First-principles data

Calculations on Al on Si's site next to O on N's site in beta-Si3N4 (P63/m) (on the N site with 3 Si neighbours at a mean 1.73 Å, net spin 1 μB at charge -1 and 0 μB at charge -2) with HSE06 (remark: one charge is never the lowest (negative U); the pair isn't bound at some charges; such values missed their lab check) yield a Franck–Condon shift dFC in charge state -1, from the geometry of charge state -2 of 1.28 eV, a HR factor, q = -1, starting at the q = -2 geometry of 26, an effective phonon energy at charge -1, -1/-2 configuration coordinate of 43 meV, a Franck–Condon shift dFC in charge state -2, from the geometry of charge state -1 of 1.34 eV, a HR factor, q = -2, starting at the q = -1 geometry of 26 and an effective phonon energy at charge -2, -1/-2 configuration coordinate of 47 meV.
Calculations on a nearest-neighbor Zr_Si–V_O pair in alpha-quartz SiO2 (P3_221, trigonal) (net magnetization 1 μB (q = +1), 0 μB (q = 0)) with HISS (remark: one charge is never the lowest (negative U); such values missed their lab check) yield a Franck–Condon shift dFC in charge state +1, from the geometry of charge state 0 of 1.52 eV, a HR factor, q = +1, starting at the q = 0 geometry of 34, an effective phonon energy at charge +1, +1/0 configuration coordinate of 37 meV, a Franck–Condon shift dFC in charge state 0, from the geometry of charge state +1 of 1.66 eV, a HR factor, q = 0, starting at the q = +1 geometry of 31 and an effective phonon energy at charge 0, +1/0 configuration coordinate of 46 meV.
With HSE06, we obtain for the V_Al defect in theta-Al2O3 (at the Al site with 4 O neighbors (average distance 1.77 Å), spin moment 1 μB in the -2 charge state and 0 μB in the -3 charge state) (remark: an unsure charge correction; such values missed their lab check) a Franck–Condon shift dFC in charge state -2, from the geometry of charge state -3 of 1.38 eV, a HR factor, q = -2, starting at the q = -3 geometry of 20, an effective phonon energy at charge -2, -2/-3 configuration coordinate of 60 meV, a Franck–Condon shift dFC in charge state -3, from the geometry of charge state -2 of 1.50 eV, a HR factor, q = -3, starting at the q = -2 geometry of 21 and an effective phonon energy at charge -3, -2/-3 configuration coordinate of 65 meV.
With r2SCAN, we obtain for the Ni_In defect in InP (net magnetization 3 μB (q = 0), 2 μB (q = -1)) (remark: such values missed their lab check) a Franck–Condon shift dFC in charge state 0, from the geometry of charge state -1 of 0.13 eV, a HR factor, q = 0, starting at the q = -1 geometry of 8.4, an effective phonon energy at charge 0, 0/-1 configuration coordinate of 14 meV, a Franck–Condon shift dFC in charge state -1, from the geometry of charge state 0 of 0.14 eV, a HR factor, q = -1, starting at the q = 0 geometry of 8.5 and an effective phonon energy at charge -1, 0/-1 configuration coordinate of 14 meV.
With HISS, we obtain for a nearest-neighbor Sc_Si–Sc_Si pair in 4H-SiC (P6_3mc, hexagonal) (both defects at cubic (k) sites of the Si sublattice, net magnetic moment 1 μB when the charge is -1 and 0 μB when it is -2) (remark: the pair isn't bound at some charges; such values missed their lab check) a Franck–Condon shift dFC in charge state -1, from the geometry of charge state -2 of 0.42 eV, a HR factor, q = -1, starting at the q = -2 geometry of 6.2, an effective phonon energy at charge -1, -1/-2 configuration coordinate of 60 meV, a Franck–Condon shift dFC in charge state -2, from the geometry of charge state -1 of 0.44 eV, a HR factor, q = -2, starting at the q = -1 geometry of 6.3 and an effective phonon energy at charge -2, -1/-2 configuration coordinate of 62 meV.
Calculations on a nearest-neighbor B_Si–S_Si pair in Si (net magnetization 0 μB (q = +1), 1 μB (q = 0)) with HSE06 (remark: such values missed their lab check) yield a Franck–Condon shift dFC in charge state +1, from the geometry of charge state 0 of 0.05 eV, a HR factor, q = +1, starting at the q = 0 geometry of 1.5, an effective phonon energy at charge +1, +1/0 configuration coordinate of 30 meV, a Franck–Condon shift dFC in charge state 0, from the geometry of charge state +1 of 0.04 eV, a HR factor, q = 0, starting at the q = +1 geometry of 1.4 and an effective phonon energy at charge 0, +1/0 configuration coordinate of 29 meV.
With DD-r²SCAN, we obtain for a nearest-neighbor Mg_Ga–Zn_Ga pair in GaN (net magnetization 1 μB (q = -1), 0 μB (q = -2)) (remark: the pair isn't bound at some charges; such values missed their lab check) a Franck–Condon shift dFC in charge state -1, from the geometry of charge state -2 of 0.44 eV, a HR factor, q = -1, starting at the q = -2 geometry of 11, an effective phonon energy at charge -1, -1/-2 configuration coordinate of 33 meV, a Franck–Condon shift dFC in charge state -2, from the geometry of charge state -1 of 0.60 eV, a HR factor, q = -2, starting at the q = -1 geometry of 13 and an effective phonon energy at charge -2, -1/-2 configuration coordinate of 39 meV.
With HSE06, we obtain for a nearest-neighbor Li_Ga–H_i pair in β-Ga2O3 (C2/m, monoclinic) (at the Ga site with 4 O neighbors (average distance 1.84 Å), spin moment 1 μB in the 0 charge state and 0 μB in the -1 charge state) (remark: such values missed their lab check) a Franck–Condon shift dFC in charge state 0, from the geometry of charge state -1 of 1.03 eV, a HR factor, q = 0, starting at the q = -1 geometry of 24, an effective phonon energy at charge 0, 0/-1 configuration coordinate of 37 meV, a Franck–Condon shift dFC in charge state -1, from the geometry of charge state 0 of 1.37 eV, a HR factor, q = -1, starting at the q = 0 geometry of 29 and an effective phonon energy at charge -1, 0/-1 configuration coordinate of 42 meV.
With HSE06, we obtain for the W_C defect in C (Fd-3m, cubic) (net magnetization 0 μB (q = +2), 1 μB (q = +1)) (remark: such values missed their lab check) a Franck–Condon shift dFC in charge state +2, from the geometry of charge state +1 of 0.91 eV, a HR factor, q = +2, starting at the q = +1 geometry of 29, an effective phonon energy at charge +2, +2/+1 configuration coordinate of 31 meV, a Franck–Condon shift dFC in charge state +1, from the geometry of charge state +2 of 0.86 eV, a HR factor, q = +1, starting at the q = +2 geometry of 39 and an effective phonon energy at charge +1, +2/+1 configuration coordinate of 22 meV.
With HISS, we obtain for the N_B defect in zinc-blende BN (net spin moment: 1 μB for charge -1, 0 μB for charge -2, metastable defect configuration for charge -1) (remark: such values missed their lab check) a Franck–Condon shift dFC in charge state -1, from the geometry of charge state -2 of 0.82 eV, a HR factor, q = -1, starting at the q = -2 geometry of 9.2, an effective phonon energy at charge -1, -1/-2 configuration coordinate of 81 meV, a Franck–Condon shift dFC in charge state -2, from the geometry of charge state -1 of 1.00 eV, a HR factor, q = -2, starting at the q = -1 geometry of 10 and an effective phonon energy at charge -2, -1/-2 configuration coordinate of 89 meV.
With r2SCAN, we obtain for Tc on Al's site in wurtzite AlN (P63mc) (net spin 5 μB at charge -1 and 4 μB at charge -2) (remark: such values missed their lab check) a Franck–Condon shift dFC in charge state -1, from the geometry of charge state -2 of 0.87 eV, a HR factor, q = -1, starting at the q = -2 geometry of 30, an effective phonon energy at charge -1, -1/-2 configuration coordinate of 24 meV, a Franck–Condon shift dFC in charge state -2, from the geometry of charge state -1 of 0.69 eV, a HR factor, q = -2, starting at the q = -1 geometry of 22 and an effective phonon energy at charge -2, -1/-2 configuration coordinate of 25 meV.
With r2SCAN, we obtain for Fe on Zn's site in ZnTe (F-43m) (net spin 4 μB at charge 0 and 3 μB at charge -1) (remark: such values missed their lab check) a Franck–Condon shift dFC in charge state 0, from the geometry of charge state -1 of 0.13 eV, a HR factor, q = 0, starting at the q = -1 geometry of 7.5, an effective phonon energy at charge 0, 0/-1 configuration coordinate of 15 meV, a Franck–Condon shift dFC in charge state -1, from the geometry of charge state 0 of 0.13 eV, a HR factor, q = -1, starting at the q = 0 geometry of 7.2 and an effective phonon energy at charge -1, 0/-1 configuration coordinate of 15 meV.
Calculations on Ca on Hf's site next to a vacancy of O in monoclinic HfO2 (P21/c) (on the O site with 3 Hf neighbours at a mean 2.08 Å, net spin 0 μB at charge +2 and 1 μB at charge +1, in a metastable form at charge +1) with r2SCAN (remark: one charge is never the lowest (negative U); such values missed their lab check) yield a Franck–Condon shift dFC in charge state +1, from the geometry of charge state +2 of 3.69 eV.
With HISS, we obtain for the Y_Ti defect in rutile TiO2 (P4_2/mnm, tetragonal) (net magnetization 1 μB (q = 0), 0 μB (q = -1)) (remark: depends on the cell's size; from an extrapolated curve; such values missed their lab check) a Franck–Condon shift dFC in charge state 0, from the geometry of charge state -1 of 1.49 eV and a HR factor, q = 0, starting at the q = -1 geometry of 35.
With DD-r²SCAN, we obtain for the C_i defect in GaAs (net magnetization 2 μB (q = 0), 1 μB (q = -1)) (remark: the spin is unsure; such values missed their lab check) a Franck–Condon shift dFC in charge state 0, from the geometry of charge state -1 of 0.38 eV and a Franck–Condon shift dFC in charge state -1, from the geometry of charge state 0 of 0.46 eV.
Calculations on the H_i defect in cubic BAs (net spin moment: 1 μB for charge 0, 0 μB for charge -1, metastable defect configuration for charge -1) with DD-r²SCAN (remark: such values missed their lab check) yield a Franck–Condon shift dFC in charge state 0, from the geometry of charge state -1 of 0.17 eV, a HR factor, q = 0, starting at the q = -1 geometry of 7.3, an effective phonon energy at charge 0, 0/-1 configuration coordinate of 23 meV, a Franck–Condon shift dFC in charge state -1, from the geometry of charge state 0 of 0.13 eV, a HR factor, q = -1, starting at the q = 0 geometry of 6.8 and an effective phonon energy at charge -1, 0/-1 configuration coordinate of 19 meV.